{"formula": "C4H20B4Cl2N2O6", "sg": "P-1", "case": "at 1 GPa", "xc": "HSE06+D3", "remark": "doubtful: a label or description may not fit the structure that was computed", "lattice constant c [Å]": 8.903}
{"formula": "Mg2HfGeO6", "sg": "No. 146", "case": "R3 order with 54% unlike pairs", "xc": "r²SCAN", "energy relative to the R3 order with 46% unlike pairs [meV/atom]": 20.96}
{"formula": "HfAlNbN3", "sg": "No. 156", "xc": "HSE12s", "density of states within about 0.4 eV of the Fermi level [states/eV per atom]": 0.153}
{"formula": "Ta2W5", "sg": "R-3m", "xc": "LDA", "calculated band gap [eV]": 0.0}